DFT results

We ran DFT-r2SCAN on LaIrFeB2 (I-4m2) (on the lattice of ScIrFeB2) and found that its N(E) within ~0.2 eV of EF is 0.626 states/eV per atom.
When A15 Nb3Si (ε_biax = +2.4% in the (111) plane) is calculated with DFT-HSE06, the N(E) within ~0.2 eV of EF is 0.908 states/eV per atom.
When Pt6Hf2C (Fm-3m) (lattice fixed to that of Hf2Rh6C) is calculated with DFT-HSE06, the N(E) within ~0.2 eV of EF is 0.438 states/eV per atom.
When In2Au3Pd3 (Pmmm) (-0.5% [001] uniaxial strain) is calculated with AM05 (remark: doubtful: the k-mesh, or the interpolation on it, may be too coarse), the N(E) within ~0.2 eV of EF is 0.379 states/eV per atom.
We ran DFT-PBEsol on AgCrZr2 (P4/mmm) (lattice fixed to that of Zr2MoAg) and found that its N(E) within ~0.2 eV of EF is 1.088 states/eV per atom and its average vF is 2.872 10⁵ m/s.
When Nb2Ru5 (R-3m) is calculated with DFT-HSE06, the N(E) within ~0.2 eV of EF is 0.981 states/eV per atom.
When CuCo2Zr2 (C2/c) is calculated with HISS, the N(E) within ~0.2 eV of EF is 0.353 states/eV per atom.
When Sn6CoPd (R-3) is calculated with DFT-PBEsol, the N(E) within ~0.2 eV of EF is 0.623 states/eV per atom.
When In5PSb4 (Cmmm) (at 2 GPa) is calculated with DFT-r2SCAN, the N(E) within ~0.2 eV of EF is 0.432 states/eV per atom.
When GaYGe (P6_3/mmc) (lattice fixed to that of YSiGe) is calculated with DFT-r2SCAN (remark: doubtful), the N(E) within ~0.2 eV of EF is 0.282 states/eV per atom.
When β1-AlCu3 is calculated with r2SCAN+D3(BJ), the N(E) within ~0.2 eV of EF is 0.254 states/eV per atom and the average vF is 12.30 10⁵ m/s.
We ran r2SCAN+rVV10 on NiV3TiZr (R3m) and found that its N(E) within ~0.2 eV of EF is 0.916 states/eV per atom.